Calculated properties

second intermediate in the aqueous oxidation of the Si-H bond of Si(GeH3)(SiH3)(OH)-H (a cluster model of SiGe) by peracetic acid, 3 further explicit waters, etchant at 1 mol/L, multistep oxidation; at this point: adduct | ωB97M-V/SMD//B3LYP-D4 | Si-H WBO (bond to leaving group) 0.92 | intrinsic atomic orbital partial charge on the central silicon atom 0.65 e | charge of the departing H atom in the intrinsic atomic orbital basis -0.14 e
SiH3SiH* → SiH3* + SiH* on Si-terminated tetragonal WSi2(112) | harmonic transition-state theory on r2SCAN+rVV10//rev-vdW-DF2 (remark: the same calculation in rev-vdW-DF2 missed its lab check on barriers) | log10 of the rate constant of the forward reaction in s⁻¹ at 200 °C 5.1 | log10 of the rate constant of the forward reaction in s⁻¹ at 300 °C 6.4 | log10 of the rate constant of the forward reaction in s⁻¹ at 400 °C 7.3 | log10(k_rev/s⁻¹) at 300 °C, per site at unit coverages 3.4
ring opening of adsorbed cyclo[C(CC)CCHCHCH] to adsorbed CCHCHCHCCC on the mixed Al/Ni-terminated NiAl(110) surface | harmonic transition-state theory on rev-vdW-DF2 (remark: this method missed its lab check on barriers) | log10 of the rate constant of the forward reaction in s⁻¹ at 200 °C -1.9 | log10 of the rate constant of the forward reaction in s⁻¹ at 300 °C 0.8 | log10 of the rate constant of the forward reaction in s⁻¹ at 400 °C 2.7 | common logarithm of the rate constant of the back reaction in s⁻¹ at 300 °C 5.8
(101)-oriented alpha-cristobalite SiO2 with 4.9 Q3 Si-OH surface sites per nm², band of the O-H stretch of weakly hydrogen-bonded OH bonded to Si (one mode per cell) at the reacting site after the step O-HfCl3* + H2S → O-HfCl2(SH)* + HCl (earlier: HfCl4 binds at O-H and loses Cl as HCl), slab model with a cell area of 1.6 nm² | PBEsol (remark: the product may have lower forms) | mean bond length ⟨r⟩ of the stretching bonds 0.999 angstrom
C2/m β-Ga2O3 with 2.78% F-for-O substitution (1.6×10²¹ dopants per cm³), uncharged dopants in a regular array, each next to 3 gallium atoms (1 in tetrahedral positions), r2SCAN lattice as before doping, mirror-only site symmetry, SOC ignored | HSE06 on r2SCAN geometries (remark: not checked against measurements; another form is close in energy, and other methods may prefer it) | E_F − E_C (undoped host with the same number of electrons in jellium) 1.434 eV
antipolar orthorhombic (Pbca) ZrO2 with Sr on 6.25% of the cation sites and compensating vacancies on 3.12% of the O sites, with the dopants filling adjacent cation planes in turn, normal to the polar phase's b axis, unstrained Zr30Sr2O62 supercell | r2SCAN (remark: not checked against measurements) | energy relative to the polar orthorhombic Pca2_1 phase -12.8 meV per formula unit
SnO2:Mo (P42/mnm, 6.25% of the Sn sublattice, [Mo] = 1.7×10²¹ cm⁻³), non-SOC calculation, ordered array of neutral impurities, host at its undoped r2SCAN lattice constants | LAK on r2SCAN geometries (remark: not checked against measurements; one dopant per cell can't show mixed charge states) | free-carrier-to-dopant ratio n_free/N_dop (carriers in host bands) 0.00
dissociation step c-CH(O)CHCHCHCH(ad) → c-C5H5(ad) + O(ad) on ruthenium (10-11) | RPBE//rev-vdW-DF2 | activation energy from the adsorbed reactant 0.58 eV